Simulation summary

Formula, Method, Remark, Thermochemical threshold energy at 0 K [eV]
gas-phase dissociative ionization e⁻ + AlH(SMe) → AlH⁺ + SMe + 2 e⁻, PBE0-D3(BJ)//ωB97X-D3(BJ), not checked against measurements, 10.64
gas-phase DEA reaction GaCl2Br + e⁻ → GaClBr⁻ + Cl, B2GP-PLYP-D3(BJ)//ωB97X-D3(BJ), not checked against measurements, 1.00